Relaxed structures from a DFT study of the reaction Si* + 2 BF3(g) → [2 B in Si's place, with 2 F adsorbed]* + SiF4(g) at a top Si atom (originally bonded to 4 O) on amorphous SiO2 with 1.4 free OH per nm²

They can include metastable forms and reference structures, such as a clean host or a free molecule. Learned potentials proposed many of the starting structures, and made any amorphous part.

A slab (B2F2H8O58Si28), relaxed in r2SCAN+rVV10 with the first 34 atoms held:
98
Lattice="12.0481 0 0 -0.1842 12.0409 0 0 0 30" pbc="T T F"
H 6.495 8.504 6
H 1.397 2.37 6.221
H 5.891 4.253 6.189
H 11.44 11.547 6.235
O 0.269 11.591 6.618
O 0.771 2.226 6.933
O 8.161 3.645 7.092
H 10.633 4.226 7.212
Si 6.606 3.958 7.436
Si 6.571 8.685 7.449
Si 0.771 0.764 7.654
O 7.192 10.182 7.744
H 2.94 4.14 7.884
Si 9.444 3.98 8.027
O 5.941 2.668 8.148
O 7.549 7.546 8.092
O 5.076 8.57 8.086
O 2.237 0.405 8.21
O 6.488 5.182 8.481
O 9.145 0.083 8.704
O 11.695 0.874 8.784
O 9.067 5.368 8.81
O 3.884 10.753 8.875
O 9.703 2.679 8.951
Si 7.654 6.183 8.968
Si 7.948 10.878 9.001
Si 3.326 0.06 9.346
Si 10.2 1.178 9.301
Si 4.285 9.267 9.312
O 8.806 9.659 9.647
O 2.968 8.441 9.835
O 6.863 11.426 10.101
O 5.329 9.28 10.562
O 2.308 11.819 10.685
Si 2.942 4.301 9.369
Si 5.324 2.519 9.63
O 2.96 5.888 9.604
O 4.474 1.153 9.65
O 4.318 3.717 9.992
O 1.719 3.627 10.219
O 7.357 6.412 10.541
O 6.57 2.656 10.65
Si 2.826 7.074 10.666
O 10.484 1.094 10.871
Si 9.121 9.504 11.289
O 1.402 6.938 11.426
O 9.148 3.252 11.536
Si 7.725 2.499 11.741
O 4.082 7.138 11.702
Si 7.088 11.612 11.674
O 8.13 0.93 11.812
Si 1.34 3.352 11.786
O 8.993 7.966 11.784
O 10.536 10.112 11.801
Si 10.439 2.312 11.927
O 11.779 3.193 11.912
Si 5.052 8.431 11.944
Si 7.695 7.006 12.004
O 7.968 10.33 12.082
Si 2.036 0.304 12.166
O 2.04 1.945 12.238
O 6.446 7.895 12.526
O 0.355 11.831 12.54
O 5.813 11.914 12.634
O 1.742 4.677 12.685
Si 1.089 6.196 12.841
O 4.328 9.444 12.943
O 7.896 5.842 13.111
O 11.542 5.966 13.133
Si 11.342 10.722 13.089
O 7.212 2.904 13.191
O 2.907 11.729 13.237
O 10.194 1.609 13.341
O 0.166 9.526 13.753
O 1.638 7.257 13.959
Si 3.684 10.502 13.965
O 10.27 11.36 14.191
Si 6.286 0.037 14.263
Si 9.34 0.544 14.251
B 11.125 5.35 14.279
O 7.72 11.719 14.302
O 9.859 4.948 14.535
Si 8.301 5.355 14.605
Si 1.278 8.715 14.622
Si 7.428 2.57 14.765
O 2.604 9.639 14.815
O 4.92 11.127 14.863
O 6.186 1.507 14.992
F 0.011 4.994 15.172
O 8.771 1.761 15.253
O 7.484 4.107 15.309
O 10.638 7.6 15.545
O 8.09 6.617 15.627
H 9.736 7.401 15.848
O 0.695 8.478 16.119
H 7.593 6.433 16.427
B 11.498 8.079 16.479
F 11.138 8.173 17.756

A slab (B2F2H8O58Si28), relaxed in r2SCAN+rVV10 with the first 34 atoms held:
98
Lattice="12.0481 0 0 -0.1842 12.0409 0 0 0 30" pbc="T T F"
H 6.495 8.504 6
H 1.397 2.37 6.221
H 5.891 4.253 6.189
H 11.44 11.547 6.235
O 0.269 11.591 6.618
O 0.771 2.226 6.933
O 8.161 3.645 7.092
H 10.633 4.226 7.212
Si 6.606 3.958 7.436
Si 6.571 8.685 7.449
Si 0.771 0.764 7.654
O 7.192 10.182 7.744
H 2.94 4.14 7.884
Si 9.444 3.98 8.027
O 5.941 2.668 8.148
O 7.549 7.546 8.092
O 5.076 8.57 8.086
O 2.237 0.405 8.21
O 6.488 5.182 8.481
O 9.145 0.083 8.704
O 11.695 0.874 8.784
O 9.067 5.368 8.81
O 3.884 10.753 8.875
O 9.703 2.679 8.951
Si 7.654 6.183 8.968
Si 7.948 10.878 9.001
Si 3.326 0.06 9.346
Si 10.2 1.178 9.301
Si 4.285 9.267 9.312
O 8.806 9.659 9.647
O 2.968 8.441 9.835
O 6.863 11.426 10.101
O 5.329 9.28 10.562
O 2.308 11.819 10.685
Si 2.951 4.303 9.368
Si 5.327 2.515 9.629
O 2.984 5.89 9.594
O 4.473 1.151 9.65
O 4.32 3.711 9.995
O 1.723 3.643 10.224
O 7.357 6.422 10.536
O 6.578 2.645 10.638
Si 2.833 7.071 10.658
O 10.494 1.099 10.87
Si 9.113 9.497 11.29
O 1.398 6.92 11.4
O 9.142 3.252 11.543
Si 7.72 2.496 11.743
O 4.076 7.143 11.707
Si 7.09 11.617 11.676
O 8.143 0.928 11.81
Si 1.328 3.36 11.784
O 8.99 7.963 11.8
O 10.534 10.1 11.812
Si 10.436 2.319 11.925
O 11.768 3.216 11.899
Si 5.053 8.433 11.948
Si 7.691 6.991 12.012
O 7.967 10.33 12.084
Si 2.046 0.305 12.166
O 2.01 1.943 12.234
O 6.446 7.894 12.526
O 0.39 11.776 12.568
O 5.821 11.926 12.639
O 1.727 4.677 12.699
Si 1.098 6.205 12.83
O 4.327 9.448 12.946
O 7.891 5.809 13.091
Si 11.329 10.718 13.1
O 7.18 2.888 13.18
O 11.55 6.011 13.156
O 2.943 11.764 13.224
O 10.223 1.602 13.337
O 0.071 9.478 13.831
O 1.674 7.29 13.912
Si 3.701 10.527 13.957
O 10.261 11.361 14.196
Si 6.294 0.058 14.273
Si 9.338 0.563 14.251
B 11.117 5.422 14.316
O 7.726 11.73 14.305
O 9.865 5.013 14.562
Si 8.29 5.422 14.635
Si 1.299 8.716 14.619
Si 7.424 2.604 14.762
O 2.574 9.696 14.788
O 4.928 11.141 14.865
O 6.195 1.522 15.007
H 10.588 8.505 14.976
O 8.775 1.79 15.232
O 7.49 4.135 15.284
F -0.011 5.22 15.274
O 8.019 6.667 15.608
O 10.462 7.986 15.781
H 8.782 7.209 15.86
O 0.76 8.379 16.112
B 11.607 7.918 16.54
F 11.495 7.38 17.736

A slab (B2F2H8O58Si28), relaxed in r2SCAN+rVV10 with the first 34 atoms held:
98
Lattice="12.0481 0 0 -0.1842 12.0409 0 0 0 30" pbc="T T F"
H 6.495 8.504 6
H 1.397 2.37 6.221
H 5.891 4.253 6.189
H 11.44 11.547 6.235
O 0.269 11.591 6.618
O 0.771 2.226 6.933
O 8.161 3.645 7.092
H 10.633 4.226 7.212
Si 6.606 3.958 7.436
Si 6.571 8.685 7.449
Si 0.771 0.764 7.654
O 7.192 10.182 7.744
H 2.94 4.14 7.884
Si 9.444 3.98 8.027
O 5.941 2.668 8.148
O 7.549 7.546 8.092
O 5.076 8.57 8.086
O 2.237 0.405 8.21
O 6.488 5.182 8.481
O 9.145 0.083 8.704
O 11.695 0.874 8.784
O 9.067 5.368 8.81
O 3.884 10.753 8.875
O 9.703 2.679 8.951
Si 7.654 6.183 8.968
Si 7.948 10.878 9.001
Si 3.326 0.06 9.346
Si 10.2 1.178 9.301
Si 4.285 9.267 9.312
O 8.806 9.659 9.647
O 2.968 8.441 9.835
O 6.863 11.426 10.101
O 5.329 9.28 10.562
O 2.308 11.819 10.685
Si 2.949 4.299 9.367
O 4.475 1.15 9.65
Si 5.328 2.515 9.63
O 2.983 5.887 9.591
O 4.318 3.709 9.995
O 1.721 3.634 10.219
O 7.357 6.416 10.539
O 6.574 2.653 10.647
Si 2.837 7.069 10.653
O 10.498 1.103 10.87
Si 9.113 9.5 11.29
O 1.403 6.918 11.396
O 9.148 3.255 11.535
Si 7.726 2.498 11.741
O 4.079 7.14 11.703
Si 7.089 11.617 11.675
O 8.142 0.929 11.799
Si 1.34 3.35 11.783
O 8.991 7.962 11.788
O 10.53 10.108 11.801
Si 10.439 2.319 11.927
O 11.778 3.211 11.92
Si 5.053 8.432 11.948
Si 7.694 6.997 12.01
O 7.96 10.327 12.083
Si 2.036 0.298 12.165
O 2.027 1.939 12.235
O 6.445 7.891 12.527
O 0.365 11.804 12.549
O 5.816 11.931 12.635
O 1.754 4.671 12.687
Si 1.121 6.195 12.822
O 4.325 9.442 12.951
O 7.893 5.819 13.099
O 11.573 5.977 13.144
Si 11.33 10.717 13.092
O 7.207 2.889 13.189
O 2.912 11.733 13.235
O 10.203 1.616 13.342
O 0.126 9.496 13.767
O 1.68 7.272 13.916
Si 3.688 10.509 13.969
B 11.151 5.277 14.233
O 10.267 11.367 14.185
Si 6.29 0.06 14.268
Si 9.342 0.555 14.255
O 7.721 11.735 14.295
O 9.898 4.874 14.482
Si 8.353 5.385 14.6
Si 1.282 8.709 14.603
Si 7.441 2.594 14.769
O 2.586 9.655 14.817
O 4.92 11.145 14.862
O 6.199 1.525 15.007
F 0.034 4.964 15.166
O 8.782 1.773 15.256
O 7.525 4.133 15.291
O 8.249 6.69 15.534
O 0.658 8.346 16.054
H 8.904 6.805 16.235
B 11.438 8.242 16.529
H 11.468 6.302 16.745
F 10.682 9.319 16.687
O 10.871 7.049 16.869

A slab (B2F2H8O58Si28), relaxed in r2SCAN+rVV10 with the first 34 atoms held:
98
Lattice="12.0481 0 0 -0.1842 12.0409 0 0 0 30" pbc="T T F"
H 6.495 8.504 6
H 1.397 2.37 6.221
H 5.891 4.253 6.189
H 11.44 11.547 6.235
O 0.269 11.591 6.618
O 0.771 2.226 6.933
O 8.161 3.645 7.092
H 10.633 4.226 7.212
Si 6.606 3.958 7.436
Si 6.571 8.685 7.449
Si 0.771 0.764 7.654
O 7.192 10.182 7.744
H 2.94 4.14 7.884
Si 9.444 3.98 8.027
O 5.941 2.668 8.148
O 7.549 7.546 8.092
O 5.076 8.57 8.086
O 2.237 0.405 8.21
O 6.488 5.182 8.481
O 9.145 0.083 8.704
O 11.695 0.874 8.784
O 9.067 5.368 8.81
O 3.884 10.753 8.875
O 9.703 2.679 8.951
Si 7.654 6.183 8.968
Si 7.948 10.878 9.001
Si 3.326 0.06 9.346
Si 10.2 1.178 9.301
Si 4.285 9.267 9.312
O 8.806 9.659 9.647
O 2.968 8.441 9.835
O 6.863 11.426 10.101
O 5.329 9.28 10.562
O 2.308 11.819 10.685
Si 3.042 4.287 9.371
O 4.468 1.142 9.635
Si 5.366 2.462 9.625
O 3.077 5.879 9.576
O 4.419 3.701 10.023
O 1.816 3.624 10.209
O 6.695 2.356 10.54
O 7.331 6.415 10.538
Si 2.842 7.051 10.634
O 10.378 1.063 10.883
O 1.395 6.877 11.329
Si 9.119 9.455 11.265
O 9.105 3.208 11.587
O 11.775 3.199 11.716
Si 1.341 3.348 11.747
O 4.085 7.115 11.7
O 10.561 10.045 11.665
Si 7.06 11.545 11.701
Si 7.69 2.466 11.778
O 8.968 7.927 11.789
Si 10.458 2.313 11.917
Si 5.007 8.455 11.945
Si 7.646 7.002 12.016
O 7.98 10.292 12.074
Si 1.984 0.298 12.15
O 8.139 0.87 12.171
O 2.002 1.939 12.234
O 0.284 11.844 12.445
O 6.408 7.936 12.525
O 5.74 11.799 12.589
O 1.691 4.668 12.67
Si 1.013 6.183 12.755
O 4.18 9.413 12.908
O 6.883 3.027 13.014
O 11.485 5.928 13.011
Si 11.247 10.75 12.974
H 4.871 5.95 13.237
O 7.758 5.854 13.157
O 2.801 11.699 13.252
O 10.316 1.703 13.376
O 0.049 9.586 13.725
Si 9.113 0.613 13.946
O 1.531 7.271 13.858
O 10.034 11.391 13.88
O 5.216 5.462 13.991
Si 3.554 10.453 13.972
H 10.291 4.005 14.218
B 10.823 5.92 14.232
Si 5.984 11.997 14.247
Si 6.763 5.511 14.442
O 7.578 11.662 14.382
Si 7.083 2.632 14.595
Si 1.128 8.704 14.566
O 10.203 4.822 14.72
O 5.938 1.476 14.81
O 2.464 9.597 14.815
O 4.807 11.043 14.847
O 8.503 1.899 14.853
O 10.804 7.059 14.985
O 7.013 4.103 15.249
F 7.039 6.644 15.495
O 0.446 8.365 16.004
B 11.344 7.636 16.095
F 10.749 7.535 17.266

A slab (B2F2H8O58Si28), relaxed in r2SCAN+rVV10 with the first 34 atoms held:
98
Lattice="12.0481 0 0 -0.1842 12.0409 0 0 0 30" pbc="T T F"
H 6.495 8.504 6
H 1.397 2.37 6.221
H 5.891 4.253 6.189
H 11.44 11.547 6.235
O 0.269 11.591 6.618
O 0.771 2.226 6.933
O 8.161 3.645 7.092
H 10.633 4.226 7.212
Si 6.606 3.958 7.436
Si 6.571 8.685 7.449
Si 0.771 0.764 7.654
O 7.192 10.182 7.744
H 2.94 4.14 7.884
Si 9.444 3.98 8.027
O 5.941 2.668 8.148
O 7.549 7.546 8.092
O 5.076 8.57 8.086
O 2.237 0.405 8.21
O 6.488 5.182 8.481
O 9.145 0.083 8.704
O 11.695 0.874 8.784
O 9.067 5.368 8.81
O 3.884 10.753 8.875
O 9.703 2.679 8.951
Si 7.654 6.183 8.968
Si 7.948 10.878 9.001
Si 3.326 0.06 9.346
Si 10.2 1.178 9.301
Si 4.285 9.267 9.312
O 8.806 9.659 9.647
O 2.968 8.441 9.835
O 6.863 11.426 10.101
O 5.329 9.28 10.562
O 2.308 11.819 10.685
Si 2.953 4.305 9.367
Si 5.327 2.515 9.629
O 2.99 5.893 9.591
O 4.474 1.151 9.651
O 4.322 3.712 9.995
O 1.727 3.646 10.223
O 7.354 6.417 10.537
O 6.576 2.644 10.642
Si 2.829 7.07 10.659
O 10.493 1.102 10.871
Si 9.116 9.5 11.291
O 1.394 6.907 11.397
O 9.145 3.256 11.535
Si 7.726 2.497 11.739
O 4.073 7.145 11.708
Si 7.092 11.617 11.674
O 8.145 0.928 11.809
Si 1.337 3.361 11.785
O 8.989 7.964 11.79
O 10.534 10.104 11.814
Si 10.441 2.326 11.921
O 11.776 3.215 11.896
Si 5.051 8.433 11.948
Si 7.691 6.996 12.007
O 7.965 10.33 12.084
Si 2.039 0.307 12.163
O 2.024 1.947 12.234
O 6.444 7.894 12.526
O 0.37 11.808 12.552
O 5.821 11.93 12.636
O 1.74 4.675 12.702
Si 1.106 6.201 12.837
O 4.331 9.453 12.947
O 7.898 5.824 13.098
Si 11.337 10.721 13.099
O 7.196 2.891 13.182
O 11.57 6.002 13.192
O 2.926 11.752 13.229
O 10.216 1.621 13.338
O 0.138 9.515 13.793
O 1.703 7.299 13.896
Si 3.7 10.526 13.961
Si 9.345 0.565 14.246
O 10.271 11.374 14.195
Si 6.296 0.061 14.267
O 7.728 11.735 14.301
B 11.123 5.472 14.377
O 9.858 5.025 14.579
Si 8.283 5.415 14.636
Si 1.313 8.723 14.593
Si 7.431 2.599 14.761
O 2.6 9.684 14.813
O 4.931 11.147 14.864
O 6.198 1.524 15.006
O 8.781 1.786 15.243
O 7.49 4.128 15.291
O -0.012 5.393 15.406
O 7.963 6.622 15.654
H 8.593 7.343 15.724
F 10.548 7.904 15.782
O 0.769 8.368 16.091
H 11.683 4.934 16.174
B 11.671 7.831 16.518
F 11.557 7.287 17.712
